Task: estimate the GGA-PBE result for CdFeMg6O8 (space group P4/mmm).
Answer: lattice parameter a 4.380 Å and c-axis length 8.656 Å

Task: estimate the GGA-PBE result for Bi substituting for S (next to 6 Pb) in Pb2SnS2Te (space group P3m1) (1 in 8).
Answer: lattice parameter a 4.333 Å, c-axis length 10.98 Å, average distance from the dopant site to its 6 nearest neighbors 3.159 Å and ΔV_atom/V_atom 2.215 %

Q: What does GGA-PBE give for ordered Mg0.5Zn0.5Se (space group P-4m2)?
A: The lattice parameter a is 4.141 Å and the c-axis length is 5.887 Å.

Task: estimate the rev-vdW-DF2 result for BiMoN3 (space group P4mm).
Answer: lattice parameter a 3.851 Å, c-axis length 4.820 Å, calculated density 8.062 g/cm^3, average distance from each atom to its closest neighbor 1.982 Å and average interlayer distance d 4.819 Å

Q: What does r²SCAN give for a Zn-for-Al substitution (site 3 of 4) in Al4As4BSb (space group Cm) (25% Zn substitution)?
A: The lattice parameter a is 20.88 Å, the length of lattice vector b is 3.780 Å, the c-axis length is 5.747 Å, the average distance from the dopant site to its 4 nearest neighbors is 2.454 Å and the ΔV_atom/V_atom is -1.427 %.

Q: What does r²SCAN give for a substitutional In impurity in hcp aluminum (space group P6_3/mmc) (substitution level 1/48)?
A: The lattice parameter a is 2.825 Å, the c-axis length is 4.674 Å, the average distance from the dopant site to its 12 nearest neighbors is 2.903 Å and the ΔV_atom/V_atom is 1.315 %.

Q: What does r²SCAN give for zinc-blende HfC (space group F-43m)?
A: The lattice parameter a is 5.021 Å.

Q: What does GGA-PBEsol give for Cl4H2Mg3 (space group I4/mmm)?
A: The lattice parameter a is 7.300 Å and the c-axis length is 7.261 Å.

Q: What does GGA-PBEsol give for rhombohedral bismuth?
A: The lattice parameter a is 4.525 Å, the c-axis length is 11.65 Å, the calculated density is 10.08 g/cm^3, the average distance from each atom to its closest neighbor is 3.080 Å and the minimum interatomic distance is 3.080 Å.
When it is measured, a = 4.546, c = 11.86 Å (hex) and the density is 9.8 g/cm³ (A7, 293 K).

Task: estimate the GGA-PBE result for a Ge-for-As substitution in AlAsGaSb (space group R3m) (biaxially strained by +2% in the ordered crystal's own (0001) plane, 1 out of 7).
Answer: lattice parameter a 4.307 Å, c-axis length 20.69 Å, average distance from the dopant site to its 4 nearest neighbors 2.525 Å and ΔV_atom/V_atom 0.552 %

Q: What does r²SCAN give for hexagonal diplatinum silicide?
A: The lattice parameter a is 6.475 Å, the c-axis length is 3.611 Å, the calculated density is 15.89 g/cm^3, the average distance from each atom to its closest neighbor is 2.410 Å and the minimum interatomic distance is 2.364 Å.
In experiments on it, a = 6.44, c = 3.573 Å (Fe2P type) and the density is 16.271 g/cm³ (β, Fe2P type, X-ray density).

Q: What does GGA-PBEsol give for a Hf-for-Sr substitution in Mg2Sr Laves phase (substitution level 1/12)?
A: The lattice parameter a is 6.339 Å, the c-axis length is 10.16 Å, the average distance from the dopant site to its 16 nearest neighbors is 3.613 Å and the ΔV_atom/V_atom is -3.242 %.

Q: What does GGA-PBEsol give for ordered Cd0.75Hg0.25Se (space group P3m1)?
A: The lattice parameter a is 4.319 Å and the c-axis length is 14.09 Å.

Task: estimate the GGA-PBE result for ordered Zr0.5Ti0.5N (space group R-3m).
Answer: lattice parameter a 3.138 Å, c-axis length 15.30 Å, calculated density 6.382 g/cm^3, average distance from each atom to its closest neighbor 2.193 Å and minimum interatomic distance 2.169 Å

Q: What does GGA-PBEsol give for an As-for-Te substitution (site 1 of 4) in ordered Mg0.25Cd0.75Te (space group R3m) (25% As substitution)?
A: The lattice parameter a is 4.472 Å, the c-axis length is 44.41 Å, the average distance from the dopant site to its 4 nearest neighbors is 2.641 Å and the ΔV_atom/V_atom is -5.631 %.

Task: estimate the r²SCAN result for Nb substituting for Zr in Hf3ZrMo2N6 (space group R3) (1 in 4).
Answer: lattice parameter a 5.244 Å, c-axis length 17.17 Å, average distance from the dopant site to its 6 nearest neighbors 2.280 Å and ΔV_atom/V_atom -0.280 %